Relaxed structures from a DFT study of Zn2SnO4 (P4122) with H on 3.12% of the O sites (1.5×10²¹ cm⁻³); periodic array of neutral dopants, site beside 3 Zn and 1 Sn, at the undoped r2SCAN lattice

They can include metastable forms, forms that only their symmetry keeps from distorting, and reference structures, such as a clean host or a free molecule. Many lattices were held, and may come from another functional.

A doped cell (1 H, 31 O, 8 Sn and 16 Zn atoms), relaxed in r2SCAN on the undoped crystal's lattice:
56
Lattice="6.133 6.133 0 -6.133 6.133 0 0 6.133 8.6148" pbc="T T T"
Zn 0.02 1.385 0.006
O -1.621 2.91 0.073
O -1.614 6.139 0.067
O 4.631 6.124 0.069
O -1.542 9.026 0.068
Zn 1.555 4.566 1.096
Zn 1.564 10.779 1.104
O -0.032 7.702 2.038
O 3.179 7.715 2.045
O -0.06 1.569 2.089
Sn -1.442 3.069 2.15
O -2.921 7.707 2.071
Sn -1.422 9.197 2.142
O -2.943 4.555 2.236
O -0.07 4.577 2.203
Zn -1.396 6.139 2.173
O -2.912 10.701 2.223
O -0.033 10.689 2.209
Zn -1.34 12.26 2.184
Zn -4.574 7.698 3.229
Zn 1.547 7.692 3.231
O -1.569 9.342 4.218
O 4.557 9.34 4.226
Zn -0.002 4.752 4.297
O -1.566 6.083 4.253
Sn -3.065 10.842 4.297
Sn 3.063 10.837 4.315
Zn 0.002 10.874 4.317
O -1.554 12.215 4.259
O 1.559 6.076 4.359
O -4.557 9.336 4.397
O 1.57 9.339 4.393
O 1.56 12.219 4.37
Zn -1.547 7.703 5.375
Zn -1.557 13.832 5.391
Zn 1.375 6.151 6.442
O -6.071 10.705 6.402
O -3.21 10.692 6.378
O 0.056 10.715 6.415
O 2.923 10.707 6.392
Zn 1.377 12.272 6.44
O 0.046 7.705 6.532
O 2.927 7.712 6.543
Sn 1.427 9.206 6.466
Sn 1.436 15.354 6.461
O 0.068 13.853 6.583
O 2.913 13.871 6.583
Zn -1.566 10.684 7.521
Zn 4.582 10.661 7.521
O 1.577 9.066 8.542
O -4.573 12.323 8.544
H 1.592 15.488 8.499
O 1.554 12.349 8.561
Zn -0.073 13.518 8.603
Sn 3.147 13.586 8.611
Sn -3.073 13.697 8.613

A doped cell (1 H, 31 O, 8 Sn and 16 Zn atoms), relaxed in r2SCAN on the undoped crystal's lattice:
56
Lattice="6.133 6.133 0 -6.133 6.133 0 0 6.133 8.6148" pbc="T T T"
Zn 0.017 1.365 0.01
O -1.502 6.227 0.02
Sn 3.081 7.572 0.003
O -1.588 2.94 0.065
O 4.569 6.189 0.055
O -1.52 9.035 0.084
Zn 0.053 7.499 0.192
Zn 1.556 4.563 1.082
Zn 1.54 10.706 1.071
O -0.056 1.564 2.09
Sn -1.423 3.077 2.138
O -2.919 7.703 2.069
O 3.202 7.716 2.072
O -2.935 4.565 2.223
O -0.063 4.59 2.202
Zn -1.415 6.135 2.175
O -0.068 7.694 2.187
Sn -1.437 9.211 2.176
O -2.931 10.7 2.242
O -0.056 10.709 2.223
Zn -1.382 12.27 2.157
Zn -4.574 7.682 3.218
Zn 1.576 7.689 3.265
O -1.578 9.35 4.25
O 4.559 9.343 4.213
Zn -0.001 4.769 4.296
O -1.575 6.07 4.264
Sn -3.07 10.834 4.322
Sn 3.059 10.832 4.299
Zn 0.002 10.897 4.32
O -1.561 12.217 4.267
O 1.566 6.075 4.391
O -4.57 9.332 4.379
O 1.572 9.345 4.398
O 1.56 12.23 4.412
Zn -1.631 13.843 5.32
Zn -1.561 7.688 5.379
H -0.028 13.976 6.275
O -6.089 10.682 6.403
O -3.22 10.658 6.395
O 2.951 10.662 6.384
O 0.087 10.75 6.419
Sn 1.407 15.317 6.441
Zn 1.37 6.118 6.475
O 0.045 7.692 6.527
O 2.945 7.71 6.535
Sn 1.419 9.189 6.465
Zn 1.523 12.185 6.498
O 2.873 13.808 6.535
Zn -1.551 10.722 7.528
Zn 4.584 10.698 7.559
O 1.592 9.057 8.534
O -4.545 12.314 8.549
O 1.553 12.334 8.537
O 1.504 15.141 8.515
Sn -3.042 13.698 8.607
